With PBEsol ΔSCF on r2SCAN geometries, we obtain for the complex formed by boron incorporated on the carbon sublattice and aluminum incorporated on the silicon sublattice in 4H-SiC in P6₃mc (4H polytype, charge 0, on the C site with 4 Si at 1.89 Å and the Si site with 4 C at 1.89 to 1.90 Å, atom: Al with 3 C at 1.94 Å and 1 B at 2.30 Å, part of the defect) (remark: such values missed their lab check, which had only other elements) an Al 2p core-level shift with respect to Al_Si in the -1 charge state of 0.95 eV.

With PBEsol ΔSCF on r2SCAN geometries, we obtain for the complex formed by calcium incorporated on the zirconium sublattice and aluminum incorporated on the zirconium sublattice in monoclinic ZrO₂ in P2₁/c (charge -3, atom: Al with 6 O at 1.83 to 2.12 Å, part of the defect) (remark: such values missed their lab check, which had only other elements) an Al 2p core-level shift with respect to Al_Zr in the -1 charge state of -0.57 eV.

Calculations on an Al atom (bonded to 6 O at 1.83 to 2.06 Å; 5.4 Å into the amorphous Al2O3 from the electrode's outer plane) in a stack of TaN(001)/a-Al₂O₃/TaN(001) stack with PBEsol ΔSCF on r2SCAN geometries (remark: atoms' shifts narrowly missed their lab check; one small model of the interface; the stack has a lower, rebuilt form; the shift's zero is unsure by a few tenths of an eV; the frozen core made Al's shifts 12% off in test molecules) yield an Al 2p BE shift (reference: mean peak position in amorphous Al₂O₃, 3–5.5 Å from the metal) of 0.45 eV, an Al 2p core-level shift in the initial-state approximation with respect to the mean line in the amorphous Al₂O₃ between 3 and 5.5 Å from the metal of 0.32 eV and a final-state part of the Al 2p CLS (vs. a-Al₂O₃ mean, 3–5.5 Å from the metal) of 0.13 eV.

Calculations on an Al atom (bonded to 1 H at 1.60 Å and 3 O at 1.72 to 1.80 Å; bonded to the added H; 4.3 Å into the amorphous Al2O3 from the interface at the Ga face (0001) of Al0.25Ga0.75N) at interstitial H (charge -1; 3.4 Å into the amorphous Al2O3 from the interface at the Ga face (0001) of Al0.25Ga0.75N) in a stack of Al₂O₃/Al₀.₂₅Ga₀.₇₅N(0001) interface with HSE06 ΔSCF (remark: atoms' shifts narrowly missed their lab check; one small model of the interface; the glass has partly ordered; the frozen core made Al's shifts 12% off in test molecules; includes this model's interface dipole) yield a ΔBE(Al 2p) vs. the interior average of defect-free Al₀.₂₅Ga₀.₇₅N of 1.01 eV.

Calculations on an Al atom (bonded to 4 O at 1.74 to 1.78 Å; 2.2 Å from the defect's centre; 0.1 Å into the amorphous InGa3Zn2O8 from the interface) at an O vacancy (charge 0; 0.2 Å into the amorphous InGa3Zn2O8 from the interface) in a stack of bilayer of a-Al₂O₃ on top of a-InGa₃Zn₂O₈ with HSE06 ΔSCF (remark: atoms' shifts narrowly missed their lab check; one small model of the interface; the frozen core made Al's shifts 12% off in test molecules; includes this model's interface dipole) yield an aluminum 2p binding energy minus its average over the interior of the amorphous Al₂O₃ lacking the defect of -0.07 eV.

With PBEsol ΔSCF on HSE06 geometries, we obtain for an Al atom (bonded to 4 O at 1.73 to 1.82 Å; 4.1 Å from the defect's centre; 4.6 Å into the amorphous Al2O3 from the interface at the Ga face (0001) of GaN) at interstitial H (charge -1; 3.3 Å into the amorphous Al2O3 from the interface at the Ga face (0001) of GaN) in a stack of Al₂O₃/GaN(0001) interface (remark: atoms' shifts narrowly missed their lab check; one small model of the interface; the glass has partly ordered; includes a wider rearrangement of the stack; the frozen core made Al's shifts 12% off in test molecules) an Al 2p binding energy shift with respect to the same atom without the defect of 0.06 eV, a ΔEB^initial(Al 2p) vs. the same atom without the defect of 0.06 eV and a final-state contribution to the Al 2p core-level shift relative to the same atom without the defect of 0.00 eV.

Calculations on an Al atom (bonded to 4 O at 1.68 to 1.82 Å; 2.3 Å from the defect's centre; 1.1 Å into the amorphous Al2O3 from the interface) at an O vacancy with added H (charge +3; 0.6 Å into the amorphous Al2O3 from the interface) in a stack of bilayer of a-Al₂O₃ on top of a-SiO₂ with PBEsol ΔSCF on HSE06 geometries (remark: atoms' shifts narrowly missed their lab check; one small model of the interface; includes a wider rearrangement of the stack; atoms move off their sites; the passivant doesn't stay bonded at the defect; the frozen core made Al's shifts 12% off in test molecules) yield an Al 2p binding energy shift with respect to the same atom without the defect of 1.97 eV, a ΔEB^initial(Al 2p) vs. the same atom without the defect of 1.94 eV and a final-state contribution to the Al 2p core-level shift relative to the same atom without the defect of 0.03 eV.

Calculations on an Al atom (bonded to 4 O at 1.83 to 1.92 Å and 1 W at 3.22 Å; 2.0 Å from the defect's centre; 2.8 Å into the amorphous Al2O3 from the electrode's outer plane) at an O vacancy (1.4 Å outside the electrode's outer plane) in a stack of amorphous Al₂O₃ sandwiched between W(110) electrodes with 6.2 additional O atoms/nm² with LAK ΔSCF on r2SCAN geometries (remark: atoms' shifts narrowly missed their lab check; one small model of the interface; the stack has a lower, rebuilt form; the frozen core made Al's shifts 12% off in test molecules) yield an Al 2p binding energy shift with respect to the same atom without the defect of -0.69 eV.

Calculations on an Al atom (bonded to 4 O at 1.78 to 1.91 Å and 1 Al at 2.75 Å; 1.8 Å from the defect's centre; 4.0 Å into the amorphous Al2O3 from the interface) at an O vacancy (charge 0; 2.6 Å into the amorphous Al2O3 from the interface) in a stack of a-Al₂O₃ on (-201)-oriented β-Ga₂O₃ with PBEsol ΔSCF on HSE06 geometries (remark: atoms' shifts narrowly missed their lab check; one small model of the interface; the glass has partly ordered; the frozen core made Al's shifts 12% off in test molecules) yield an aluminum 2p binding energy minus its average over the interior of the amorphous Al₂O₃ lacking the defect of -0.51 eV, an initial-state contribution to the Al 2p core-level shift relative to the mean line position inside defect-free amorphous Al₂O₃ of -0.02 eV and a final-state shift ΔEFS(Al 2p) vs. the mean line inside a-Al₂O₃ without the defect of -0.49 eV.

Calculations on an Al atom (bonded to 5 O at 1.82 to 1.92 Å; 1.9 Å from the defect's centre; 4.9 Å into the amorphous Al2O3 from the interface) at an O vacancy (charge +2; 4.3 Å into the amorphous Al2O3 from the interface) in a stack of (001)Si/Al₂O₃ structure with PBEsol ΔSCF on HSE06 geometries (remark: atoms' shifts narrowly missed their lab check; one small model of the interface; includes a wider rearrangement of the stack; an unsure alignment; the frozen core made Al's shifts 12% off in test molecules) yield an aluminum 2p binding energy minus its average over the interior of the amorphous Al₂O₃ lacking the defect of 0.27 eV, an initial-state contribution to the Al 2p core-level shift relative to the mean line position inside defect-free amorphous Al₂O₃ of 0.41 eV and a final-state shift ΔEFS(Al 2p) vs. the mean line inside a-Al₂O₃ without the defect of -0.14 eV.

Calculations on an Al atom (bonded to 4 N at 1.85 to 2.13 Å; 2.0 Å from the defect's centre; 3.3 Å into the Al0.25Ga0.75N from the interface at the Ga face (0001) of GaN) at interstitial H (charge +1; 5.3 Å into the Al0.25Ga0.75N from the interface at the Ga face (0001) of GaN) in a stack of fully strained Al₀.₂₅Ga₀.₇₅N on (0001) GaN with HSE06 ΔSCF (remark: atoms' shifts narrowly missed their lab check; one small model of the interface; the alloy is an ordered stand-in; the frozen core made Al's shifts 12% off in test molecules) yield an Al 2p binding energy shift with respect to the same atom without the defect of 0.98 eV.

Calculations on an Al atom (bonded to 5 O at 1.79 to 2.04 Å; 1.9 Å from the defect's centre; 5.0 Å into the amorphous Al2O3 from the interface) at an O vacancy (charge 0; 4.3 Å into the amorphous Al2O3 from the interface) in a stack of bilayer of a-Al₂O₃ on top of a-InGaZnO₄ with HSE06 ΔSCF (remark: atoms' shifts narrowly missed their lab check; one small model of the interface; the frozen core made Al's shifts 12% off in test molecules) yield an aluminum 2p binding energy minus its average over the interior of the amorphous Al₂O₃ lacking the defect of -0.99 eV.